Task: estimate the PBEsol result for Al2Ba3 (P-3m1, trigonal).
Answer: lowest optical-branch frequency at the BZ center (negative for an imaginary mode) 49.42 1/cm

Task: estimate the r2SCAN result for ZrNbAs (I4/mmm) (+0.8% biaxial strain in the (001) plane).
Answer: lowest optical-branch frequency at the BZ center (negative for an imaginary mode) 108.6 1/cm

Q: What does HSE06 give for Pd2Cd5Ag (Cmmm)?
A: The lowest optical-branch frequency at the BZ center (negative for an imaginary mode) is 24.97 1/cm.

Q: What does r2SCAN give for Al5GaAs5Sb (P3m1, trigonal)?
A: The lowest optical-branch frequency at the BZ center (negative for an imaginary mode) is 43.08 1/cm, the direction-averaged lattice contribution to the thermal conductivity at 300 K is 36.16 W m⁻¹ K⁻¹, the lattice thermal conductivity perpendicular to the c axis at 300 K is 43.71 W m⁻¹ K⁻¹ and the mean phonon thermal conductivity κph at 300 K, excluding phonon-isotope scattering is 36.53 W m⁻¹ K⁻¹.

Q: What does PBEsol give for InY5N6 (P2/m, monoclinic) ((010) in-plane biaxial strain of +1.6%)?
A: The lowest optical-branch frequency at the BZ center (negative for an imaginary mode) is 71.00 1/cm.

Task: estimate the r2SCAN result for MoTiP2 (P-3m1, trigonal).
Answer: lowest optical-branch frequency at the BZ center (negative for an imaginary mode) 219.0 1/cm

Task: estimate the r2SCAN result for NbPb2O4 (I4/mmm, tetragonal).
Answer: lowest optical-branch frequency at the BZ center (negative for an imaginary mode) -54.56 1/cm

Q: What does r²SCAN+D3(BJ) give for Bi2Sr3S4Te2 (R-3m, rhombohedral)?
A: The lowest optical-branch frequency at the BZ center (negative for an imaginary mode) is 21.82 1/cm.

Q: What does PBEsol give for Cs4BaSr3Bi4 (I-42m) (+1.6% biaxial strain in the (001) plane, other dimensions held)?
A: The lowest optical-branch frequency at the BZ center (negative for an imaginary mode) is 22.09 1/cm.

Q: What does r²SCAN+D3(BJ) give for β-InSe (P63/mmc) (-0.5% uniaxial strain along [11-20])?
A: The lowest optical-branch frequency at the BZ center (negative for an imaginary mode) is 16.63 1/cm.

Task: estimate the HSE06 result for ordered ZnGa0.5Al0.5 (C2/m, monoclinic) (at 16 gigapascals).
Answer: lowest optical-branch frequency at the BZ center (negative for an imaginary mode) 99.79 1/cm

Q: What does r2SCAN give for ordered Mg0.2Zn0.8Se (I-4m2, tetragonal)?
A: The lowest optical-branch frequency at the BZ center (negative for an imaginary mode) is 49.15 1/cm.

Task: estimate the PET-OMAD-S (machine-learned potential) result for KScTe2 (P-3m1).
Answer: lowest optical-branch frequency at the BZ center (negative for an imaginary mode) 88.93 1/cm

Q: What does r2SCAN give for InTl3P2Sb2 (C2, monoclinic)?
A: The lowest optical-branch frequency at the BZ center (negative for an imaginary mode) is 29.40 1/cm.

Q: What does WC give for GaZn2Ca3 (P4/mmm, tetragonal)?
A: The lowest optical-branch frequency at the BZ center (negative for an imaginary mode) is 89.20 1/cm.

Q: What does PET-OMat-S (machine-learned potential) give for SnMg3Se4 (P4/mmm, tetragonal) (keeping the Mg3SnS4 lattice)?
A: The lowest optical-branch frequency at the BZ center (negative for an imaginary mode) is 42.55 1/cm.

Task: estimate the HSE06 result for Ni5Ta (P-62m, hexagonal).
Answer: lowest optical-branch frequency at the BZ center (negative for an imaginary mode) 129.6 1/cm

Q: What does SevenNet-l3i5 (machine-learned potential) give for Ca2OTe (I-42d, tetragonal)?
A: The lowest optical-branch frequency at the BZ center (negative for an imaginary mode) is 63.25 1/cm.

Q: What does r2SCAN give for SnCaCu2SSe3 (Cm, monoclinic)?
A: The lowest optical-branch frequency at the BZ center (negative for an imaginary mode) is 44.13 1/cm.

Task: estimate the r2SCAN result for BaPdZn2 (R-3m) (+3.6% biaxial strain in the (0001) plane, other dimensions held).
Answer: lowest optical-branch frequency at the BZ center (negative for an imaginary mode) 44.05 1/cm

Q: What does r2SCAN give for MgSr2O2ClBr (I4mm, tetragonal)?
A: The lowest optical-branch frequency at the BZ center (negative for an imaginary mode) is 86.30 1/cm, the average electronic part of the relative permittivity is 3.331, the isotropically averaged refractive index n(λ → ∞) is 1.825 and the extraordinary minus ordinary refractive index is 0.033.

Q: What does PET-OMAD-S (machine-learned potential) give for ordered Mg0.75Zn0.25Se0.25Te0.75 (Cm, monoclinic) ((100) in-plane biaxial strain of +1.5%)?
A: The lowest optical-branch frequency at the BZ center (negative for an imaginary mode) is 35.81 1/cm.

Task: estimate the r2SCAN result for 2H delafossite copper aluminum oxide ((11-20) in-plane biaxial strain of +1%).
Answer: lowest optical-branch frequency at the BZ center (negative for an imaginary mode) 81.16 1/cm, direction-averaged lattice contribution to the thermal conductivity at 300 K 57.09 W m⁻¹ K⁻¹, lattice thermal conductivity perpendicular to the c axis at 300 K 49.97 W m⁻¹ K⁻¹, κph ∥ c at 300 K 71.35 W m⁻¹ K⁻¹ and mean phonon thermal conductivity κph at 300 K, excluding phonon-isotope scattering 57.92 W m⁻¹ K⁻¹
Experimentally, unstrained CuAlO2 (delafossite, R-3m) has a thermal conductivity of 3.5 W/(m K) (298 K, bulk material) and a thermal conductivity of 3.5 W/(m K) (298 K).

Q: What does PBEsol give for NbRuMo4 (Cmm2)?
A: The lowest optical-branch frequency at the BZ center (negative for an imaginary mode) is -101.6 1/cm.

Q: What does PBEsol give for SnGa4Sb2Te (I-42m, tetragonal) (at 4 gigapascals)?
A: The lowest optical-branch frequency at the BZ center (negative for an imaginary mode) is 36.39 1/cm.

Q: What does PBEsol give for Ga2Al3InN6 (Cm, monoclinic) (+3% biaxial strain in (001), no Poisson relaxation)?
A: The lowest optical-branch frequency at the BZ center (negative for an imaginary mode) is 137.9 1/cm, the average electronic part of the relative permittivity is 5.717 and the isotropically averaged refractive index n(λ → ∞) is 2.391.

Q: What does optB88-vdW give for AlCuPtAg (Pmmm, orthorhombic)?
A: The lowest optical-branch frequency at the BZ center (negative for an imaginary mode) is 70.34 1/cm.

Task: estimate the PET-OMat-S (machine-learned potential) result for MoCs2F5 (P4/mmm, tetragonal) ((001) in-plane biaxial strain of +1.5%) (remark: not the ground state).
Answer: lowest optical-branch frequency at the BZ center (negative for an imaginary mode) 31.47 1/cm

Task: estimate the r²SCAN+D3(BJ) result for BiSeCl (bismuth selenochloride) (Pmmn, orthorhombic).
Answer: lowest optical-branch frequency at the BZ center (negative for an imaginary mode) -52.30 1/cm

Task: estimate the r2SCAN result for Ni2B (dinickel boride) (I4/mcm, tetragonal).
Answer: lowest optical-branch frequency at the BZ center (negative for an imaginary mode) 159.9 1/cm

Task: estimate the r2SCAN result for TiAl3-type Pd3V ((001) in-plane biaxial strain of +1%).
Answer: lowest optical-branch frequency at the BZ center (negative for an imaginary mode) 141.8 1/cm

Q: What does HSE06 give for Al2CuPt2 (P3m1, trigonal)?
A: The lowest optical-branch frequency at the BZ center (negative for an imaginary mode) is 105.5 1/cm.